According to HSE06, ordered Ca0.5Sr1.5Zn (space group P4mm, No. 99) (at the lattice parameters of BaSr3Zn2) has a density of states N(E) averaged over approximately E_F ± 0.2 eV of 0.892 states/eV per atom.
According to LDA, ordered In0.2Al0.8N (space group I-4, No. 82) has a volume of 11.1 Å3/atom.
At the r2SCAN level, K4SiGeP4 (space group I222) (+2% uniaxial strain along [001], other dimensions held) shows a mean nearest-neighbour distance of 2.715 angstrom, a shortest Ge–neighbor distance in the first coordination shell of 2.350 angstrom and a longest Ge bond length in the first coordination shell of 2.350 angstrom.
At the PBEsol level, Mg2CdO3 (space group P-3m1) (+1.6% biaxial strain in the (10-10) plane, other dimensions held) shows an energy difference ΔE with respect to the unstrained lattice of 5.656 meV atom⁻¹ and a half-trace of the in-plane stress tensor (compression negative) of 5.523 GPa.
At the HSE06 level, CdPtSn (space group F-43m, No. 216) (remark: doubtful: it includes the strain energy of another functional's geometry) shows a formation enthalpy of -0.49 eV atom⁻¹.
According to SevenNet-l3i5 (machine-learned potential), ZrNbVN3 (space group P-3m1) has an elastic tensor component C44 of 92.76 GPa, a Poisson's ratio (Voigt–Reuss–Hill average) of 0.300, a longitudinal sound velocity v_l (polycrystalline) of 7.587 km/s, a transverse wave speed c_T in a polycrystalline solid of 4.057 km/s and a Debye temperature derived from elastic moduli of 615.8 K.
At the rVV10 level, As2OSeS (space group P1) (-1.6% biaxial strain in the (010) plane) shows an energy difference ΔE with respect to the unstrained lattice of 1.106 meV atom⁻¹ and a half-trace of the in-plane stress tensor (compression negative) of -0.520 GPa.
At the r2SCAN level, AgAlSiTe3Se (space group P1) shows a highest phonon frequency at q = 0 for the cell used in the calculation of 380.6 cm-1 and an energy relative to the composition-weighted average of AgAlSiTe4 and AgAlSiSe4 in their I-4 forms of 10.14 meV atom⁻¹.
At the r2SCAN level, ordered Ta0.5Nb0.5Co2Al3 (space group I4/mmm, No. 139) (-1% (100) biaxial strain) shows a frequency of the lowest Γ-point optical mode (negative values denote imaginary frequencies) of 125.0 cm-1.
At the PET-OMat-S (machine-learned potential) level, InGa4P2Sb3 (space group R3m) (at 4 GPa) shows a volume of 25.6 Å3/atom.
At the SCAN level, MoPt4 (space group I4/m, No. 87) ((001)-plane biaxial strain: +1%, cell clamped out of plane) shows a density of states N(E) averaged over approximately E_F ± 0.2 eV of 0.952 states/eV per atom.
According to PBEsol, SrMgIrGa (space group R3m, No. 160) (at the lattice parameters of SrMgNiGa) (remark: doubtful) has a Fermi velocity averaged over the Fermi surface of 4.657 10⁵ m/s.
At the HSEsol level, CsCl-type YAl shows a density of states N(E) averaged over approximately E_F ± 0.2 eV of 0.255 states/eV per atom and a Fermi velocity averaged over the Fermi surface of 7.412 10⁵ m/s.
According to HSE06, Al2PSb (space group Pmc21) has a calculated electronic band gap of 1.46 eV.
According to PBEsol, A15 Mo3Al has a highest phonon frequency at q = 0 for the cell used in the calculation of 353.0 cm-1, a Poisson's ratio (Voigt–Reuss–Hill average) of 0.270, a longitudinal sound velocity v_l (polycrystalline) of 6.875 km/s, a transverse wave speed c_T in a polycrystalline solid of 3.857 km/s and a Debye temperature derived from elastic moduli of 519.2 K.
At the HSE06 level, W5Cu (space group P4/mmm, No. 123) (at the lattice parameters of Nb5Cu) shows a density of states N(E) averaged over approximately E_F ± 0.2 eV of 0.471 states/eV per atom.
According to r2SCAN, Cs2OsO2F4 (space group C2/m) has an ε_s of 7.4.
At the HSE06 level, In2GaP2As (space group C2, No. 5) shows a volume of 24.7 Å3/atom.
At the LDA level, rutile tungsten dioxide (space group P42/mnm, No. 136) shows a density of states N(E) averaged over approximately E_F ± 0.4 eV of 0.260 states/eV per atom.
According to r2SCAN+rVV10, TaWSe3Te (space group P3m1, No. 156) has a frequency of the lowest Γ-point optical mode (negative values denote imaginary frequencies) of 19.61 cm-1.
According to PBEsol, TiNbMoCu (space group F-43m, No. 216) (-0.5% (001) biaxial strain) (remark: without LO-TO splitting) has a highest Γ-point phonon frequency of 239 cm-1.
According to HSE06, Ru3LiSi2 (space group P4/mmm, No. 123) (at the lattice parameters of Ru3ZnSi2) has a density of states N(E) averaged over approximately E_F ± 0.2 eV of 0.570 states/eV per atom.
At the PET-OMat-S (machine-learned potential) level, CaAgGaAl2 (space group I4mm, No. 107) shows a volume of 20.4 Å3/atom.
According to TM, ordered Cd0.5Mg0.5S0.5Te0.5 (space group Pmm2, No. 25) (-2.25% (100) biaxial strain) has an energy difference ΔE with respect to the unstrained lattice of 6.116 meV atom⁻¹ and a half-trace of the in-plane stress tensor (compression negative) of -1.446 GPa.
At the HSE06 level, AlB4As5 (space group R3m) shows a calculated electronic band gap of 0.58 eV.
At the PBEsol level, Ti6HfAl (space group P-6m2) (+1% biaxial strain in the (0001) plane) (remark: without LO-TO splitting) shows a highest Γ-point phonon frequency of 279 cm-1.
According to LDA, BaSr2Pb3S6 (space group C2/m) (remark: doubtful: it includes the strain energy of another functional's geometry) has a formation enthalpy of -1.41 eV atom⁻¹.
According to PBEsol, TaRh2Zn (space group P4/mmm, No. 123) has a Debye temperature derived from elastic moduli of 304.4 K.
At the r2SCAN level, SnCd3SSe3 (space group R3m) (at 1 GPa) shows a ΔV/V_0 of -1.419 %.
At the rVV10 level, YSeI (space group Pmmn, No. 59) (-1% (001) biaxial strain) shows an energy difference ΔE with respect to the unstrained lattice of 1.763 meV atom⁻¹ and a half-trace of the in-plane stress tensor (compression negative) of -0.789 GPa.
According to WC, Mg4Pt3AuGa2 (space group C2, No. 5) has a density of states N(E) averaged over approximately E_F ± 0.2 eV of 0.323 states/eV per atom.
According to SG4, Ca3SeC3 (space group P-6m2, No. 187) has a formation enthalpy of -0.53 eV atom⁻¹.